compound & space group & method & remark & energy of mixing ΔE$_{mix}$ (reference states: TiRu$_{2}$NiAl$_{2}$ and TiRu$_{2}$NiSi$_{2}$, both in space group P4mm) [meV per atom] \\
\hline
AlNi$_{2}$Ru$_{4}$Ti$_{2}$Si$_{3}$ & I4mm & BEEF-vdW & doubtful: it includes the strain energy of another functional's geometry & -21.98 \\
Ti2Ru4Ni2Al3Si & I4mm & BEEF-vdW & doubtful: it includes the strain energy of another functional's geometry & -19.00 \\